With r²SCAN, we obtain for InAuPd6 (space group C2/m, No. 12) an absorption cross section per particle volume (C_abs/V) for a small sphere immersed in water, 400 to 700 nm of 19 μm²/μm³ and an absorption cross section per particle volume (C_abs/V) for a small sphere immersed in water, 700 to 1350 nm of 4.4 μm²/μm³.
With r²SCAN, we obtain for CaAuAl (space group Pnma) an absorption cross section per particle volume (C_abs/V) for a small sphere immersed in water, 400 to 700 nm of 19 μm²/μm³ and an absorption cross section per particle volume (C_abs/V) for a small sphere immersed in water, 700 to 1350 nm of 5.2 μm²/μm³.
Calculations on copper(II) telluride (CuTe) (space group P4/nmm, No. 129) with r2SCAN+rVV10 yield an absorption cross section per particle volume (C_abs/V) for a small sphere immersed in water, 400 to 700 nm of 35 μm²/μm³ and an absorption cross section per particle volume (C_abs/V) for a small sphere immersed in water, 700 to 1350 nm of 6.5 μm²/μm³.
With r²SCAN, we obtain for CoMnTa2 (space group Fm-3m, No. 225) an absorption cross section per particle volume (C_abs/V) for a small sphere immersed in water, 400 to 700 nm of 7.7 μm²/μm³ and an absorption cross section per particle volume (C_abs/V) for a small sphere immersed in water, 700 to 1350 nm of 4.5 μm²/μm³.
Calculations on SnZr4Te5 (space group C2/m, No. 12) with r2SCAN+rVV10 yield an absorption cross section per particle volume (C_abs/V) for a small sphere immersed in water, 400 to 700 nm of 16 μm²/μm³ and an absorption cross section per particle volume (C_abs/V) for a small sphere immersed in water, 700 to 1350 nm of 7.4 μm²/μm³.
Calculations on In4ZrSc5 (space group P4/mmm, No. 123) with r²SCAN yield an absorption cross section per particle volume (C_abs/V) for a small sphere immersed in water, 400 to 700 nm of 15 μm²/μm³ and an absorption cross section per particle volume (C_abs/V) for a small sphere immersed in water, 700 to 1350 nm of 7.0 μm²/μm³.
With r²SCAN, we obtain for GaPt2Sc (space group I4/mmm, No. 139) an absorption cross section per particle volume (C_abs/V) for a small sphere immersed in water, 400 to 700 nm of 15 μm²/μm³ and an absorption cross section per particle volume (C_abs/V) for a small sphere immersed in water, 700 to 1350 nm of 3.4 μm²/μm³.
Calculations on Sc2Zn3In3 (space group Pm) with r²SCAN yield an absorption cross section per particle volume (C_abs/V) for a small sphere immersed in water, 400 to 700 nm of 14 μm²/μm³ and an absorption cross section per particle volume (C_abs/V) for a small sphere immersed in water, 700 to 1350 nm of 4.3 μm²/μm³.